Computed values

We ran DFT (r2SCAN) on the (O$_{\mathrm{i}}$ + H$_{\mathrm{i}}$) complex in zinc-blende Si$_{0.5}$Ge$_{0.5}$ (an ordered alloy, charge -1, Cs symmetry, local vibrational mode: the highest of 8, mainly a stretch of Si-H) and found that its share of the mode's kinetic energy (on the defect's H) is 0.98 and its angle of the motion from a ⟨111⟩ direction (for the defect's H) is 11 degrees.
When an O atom (bonded to 2 In and 2 Zn; 2.88 Å from the defect) at an O vacancy (charge 0; the missing O was bonded to 3 In and 1 Zn; nearest metals In at 1.7 Å, In at 1.8 Å, In at 2.7 Å, Zn at 2.7 Å and In at 3.6 Å) in amorphous In-Ga-Zn oxide (In:Ga:Zn = 5:1:3) is calculated with DFT (r2SCAN) (remark: such values missed their lab check; a learned potential made the glass), the quadrupole coupling C_Q of ¹⁷O is 2.86 MHz and the field-gradient asymmetry η is 0.65.
When Σ3 (112)[1$\bar{1}$0] symmetric tilt grain boundary of CsCl-structured RuAl with substitutional Mn on Al sites (2.29 solute atoms/nm²) is calculated with PBEsol + Landauer transport (remark: the same calculation in r2SCAN missed its lab check on pure metals' clean boundaries; what a magnetic solute adds depends strongly on the functional; the functionals differ on the solute's moment; may not be converged), the specific resistance added to the clean boundary's is 0.29 fΩ m², the specific resistance is 0.912 fΩ m², the mean electron reflection probability is 55.5 % and the Landauer conductance per area is 0.6087 ×10¹⁵ S/m².
When gaseous TeMe(SH)⁺ (doublet, cation of: methyl(sulfanyl)tellurium) is calculated with ωB97X-D3(BJ), the Hirshfeld charge on the Te atom is 0.61 e, the Hirshfeld charge on the methyl ligand is 0.16 e, the Hirshfeld charge on the sulfanyl ligand is 0.23 e, the Hirshfeld spin population on the Te atom is 0.70, the Hirshfeld spin population on the methyl ligand is 0.04 and the Hirshfeld spin population on the sulfanyl ligand is 0.26.
When cleavage of hydrogen from surface-bound SiH$_{2}$CH$_{3}$, with SiHCH$_{3}$ and H both staying adsorbed, on TaSi$_{2}$(10$\bar{1}$2) terminated by silicon is calculated with optB88-vdW//rev-vdW-DF2 (remark: the same calculation in rev-vdW-DF2 missed its lab check; further bonds break past the saddle), the activation barrier from the adsorbed reactant is 0.08 eV.
We ran DFT (r2SCAN) on GaN (space group P63mc) (wurtzite structure, in hydrostatic tension) and found that its distance between the Ga-N neighbours that the load stretches most (at 0% mean linear strain) is 1.955 Å, its distance between the Ga-N neighbours that the load stretches most (at 0.8% mean linear strain) is 1.971 Å, its distance between the Ga-N neighbours that the load stretches most (at 2% mean linear strain) is 1.995 Å, its distance between the Ga-N neighbours that the load stretches most (at 4% mean linear strain) is 2.038 Å, its distance between the Ga-N neighbours that the load stretches most (at 6% mean linear strain) is 2.079 Å and its distance between the Ga-N neighbours that the load stretches most (at 8% mean linear strain) is 2.119 Å.
When N on S's site in free-standing monolayer WS2 (2H) under 2% biaxial tension is calculated with hybrid DFT (HSE06) (remark: a lower bound, as the guest's own compounds aren't counted; not checked against measurements), the formation energy when neutral (W-rich, with N from N2 gas) is 0.84 eV and the formation energy when neutral (S-rich, with N from N2 gas) is 2.19 eV.
When a Ga atom (bonded to 5 O; to 4 O without the defect; 3.87 Å from the defect) at interstitial H (charge -1; as H on metal; nearest metals In at 1.8 Å, In at 1.9 Å, Ga at 2.8 Å, Ga at 3.0 Å and Ga at 3.7 Å) in a-InGaO (In:Ga = 3:1) is calculated with DFT (r2SCAN) (remark: such values missed their lab check; a learned potential made the glass; usually not the lowest form at this charge), the quadrupole coupling C_Q of ⁷¹Ga is -17.5 MHz and the field-gradient asymmetry η is 0.59.
We ran r2SCAN+rVV10 on a C atom (bonded to 3 H and Si; one of 3 alike) of intact adsorbed SiHMe3 on O-covered Mo(110) (0.50 ML, threefold sites, 2×1) (adsorbate coverage of 0.89 per nm²) (remark: at best metastable, as a reacted form is lower) and found that its bond length C-H is 1.09 Å, its bond length C-Si is 1.86 Å and its height above the adsorbate-free surface's top heavy atom is 2.8 Å.
When the mean line of the regular Zr atoms inside the amorphous ZrO2 in a stack of ZrO2/SiO2 on Si(001) is calculated with PBEsol ΔSCF on HSE06 geometries (remark: one small model of the interface), the difference of the Zr 3d binding energy from that of gaseous ZrF4 (the solid's counted from the valence band maximum of Si, and the gas's from the vacuum level) is -8.33 eV.
We ran harmonic transition-state theory on r2SCAN+rVV10//rev-vdW-DF2 on the reaction CH2* → CH* + H* on Al-terminated Al3Ta(110) (remark: the same calculation in rev-vdW-DF2 missed its lab check on barriers) and found that its log10 of the forward rate constant in s⁻¹ (200 °C) is 4.8, its log10 of the forward rate constant in s⁻¹ (300 °C) is 6.3, its log10 of the forward rate constant in s⁻¹ (400 °C) is 7.4 and its log10 of the backward rate constant in s⁻¹ (300 °C, per site at unit coverages) is 11.4.
When the reaction SiCl4 → SiCl3* + Cl* on amorphous Al$_{2}$O$_{3}$ film surface with an areal OH density of 7.2/nm² (simulation cell cross-section 1.11 nm²) is calculated with r2SCAN+rVV10 (remark: not checked against measurements; a product has no bond to the surface, and might desorb; one patch of a glass that a learned potential made; other bonds change too; the slab has a lower form), the reaction energy (from the separated reactants to the adsorbed products, with the surface annealed) is -1.20 eV.